{"compound": "PtPdSi2", "space_group": "Pmn21, orthorhombic", "system": "2 + 2 superlattice", "method": "PET-MAD-S 1.6 (machine-learned potential)", "enthalpy of formation [eV per atom]": -0.61}
{"compound": "chalcopyrite CdGeAs2", "space_group": "I-42d", "measured": "formation enthalpy -64.8 kJ/mol", "method": "SCAN", "enthalpy of formation [eV per atom]": -0.12}
{"compound": "NiCo2Fe", "space_group": "P4/mmm, tetragonal", "method": "MACE-MPA-0 (machine-learned potential)", "enthalpy of formation [eV per atom]": -0.01}
{"compound": "WRu2Co", "space_group": "P-6m2", "method": "revPBE", "enthalpy of formation [eV per atom]": 0.15}
{"compound": "Al2In2SbAs2P", "space_group": "Pmm2, orthorhombic", "system": "2 + 2 superlattice", "method": "PBE", "enthalpy of formation [eV per atom]": -0.28}
{"compound": "SnTiS2Te2", "space_group": "P3m1, trigonal", "method": "PBE+D3(BJ)", "enthalpy of formation [eV per atom]": -0.63}
{"compound": "NbTaZr2N4", "space_group": "P21/m, monoclinic", "system": "2 + 2 superlattice", "method": "AM05", "enthalpy of formation [eV per atom]": -1.72}
{"compound": "NbTaLi2O6", "space_group": "R3, rhombohedral", "method": "PBEsol", "remark": "doubtful: it includes the strain energy of another functional's geometry", "enthalpy of formation [eV per atom]": -2.67}
{"compound": "AuLiMg2", "space_group": "R-3m, rhombohedral", "system": "4 + 4 superlattice", "method": "SevenNet-l3i5 (machine-learned potential)", "enthalpy of formation [eV per atom]": -0.37}
{"compound": "AlGaInAs2Sb", "space_group": "Pmm2, orthorhombic", "system": "1 + 1 superlattice", "method": "PW91", "remark": "doubtful: it includes the strain energy of another functional's geometry", "enthalpy of formation [eV per atom]": -0.26}
{"compound": "LaLuO3 (lanthanum lutetium oxide)", "space_group": "P3m1, trigonal", "method": "PBE", "enthalpy of formation [eV per atom]": -3.48}
{"compound": "YLaH2O4", "space_group": "P-1, triclinic", "system": "2 + 2 superlattice", "method": "PBE", "enthalpy of formation [eV per atom]": -2.59}
{"compound": "MoSeTe", "system": "two-dimensional structure", "method": "r2SCAN", "remark": "doubtful: it includes the strain energy of another functional's geometry", "enthalpy of formation [eV per atom]": -0.49}
{"compound": "GaSe (gallium selenide)", "system": "two-dimensional structure", "method": "PBE+D3(BJ)", "enthalpy of formation [eV per atom]": -0.51}
{"compound": "CoMnAs", "space_group": "F-43m, cubic", "method": "PET-OMat-S (machine-learned potential)", "enthalpy of formation [eV per atom]": -0.22}
{"compound": "BiSbSe3", "system": "two-dimensional structure", "method": "LDA", "remark": "doubtful: it includes the strain energy of another functional's geometry", "enthalpy of formation [eV per atom]": -0.25}
{"compound": "InZnSiN3", "space_group": "Cc", "method": "PBE", "remark": "doubtful: it includes the strain energy of another functional's geometry", "enthalpy of formation [eV per atom]": -0.45}
{"compound": "In4AlGaSb6", "space_group": "P3m1", "system": "2 + 2 superlattice", "method": "PET-OMat-S (machine-learned potential)", "enthalpy of formation [eV per atom]": -0.11}
{"compound": "Sb2SeTe2", "system": "two-dimensional structure", "method": "PBE+D3", "remark": "doubtful: it includes the strain energy of another functional's geometry", "enthalpy of formation [eV per atom]": -0.09}
{"compound": "Co3SiGe", "space_group": "P-6m2, hexagonal", "system": "1 + 1 superlattice", "method": "PBE", "remark": "doubtful: it includes the strain energy of another functional's geometry", "enthalpy of formation [eV per atom]": -0.15}
{"compound": "SnAuLu", "space_group": "P63mc, hexagonal", "method": "optB88-vdW", "enthalpy of formation [eV per atom]": -0.68}
{"compound": "GaInNAs", "space_group": "Pmm2, orthorhombic", "method": "PBEsol", "enthalpy of formation [eV per atom]": -0.02}
{"compound": "ZnSnSe2", "system": "two-dimensional structure", "method": "PET-OMAD-S+D3(BJ) (machine-learned potential)", "enthalpy of formation [eV per atom]": -0.24}
{"compound": "InScN2", "space_group": "P3m1, trigonal", "system": "4 + 4 superlattice", "method": "PBE", "remark": "doubtful: it includes the strain energy of another functional's geometry", "enthalpy of formation [eV per atom]": -0.83}